[PBEsol on HSE06 geometries] monoclinic hafnium dioxide [P2₁/c], Si–Sc complex (Si_Hf–Sc_Hf), charge 0, spin 1/2, about C1 symmetry, nucleus: Hf with 7 O at 2.03 to 2.25 Å, 2.21 Å from the atom with the most spin (remark: a lower, rearranged state exists; the isotropic part lacks core polarization): A_iso(¹⁷⁷Hf) = -15.9 MHz, axial part (A∥ − A_iso)/2 of the ¹⁷⁷Hf hyperfine tensor = -0.51 MHz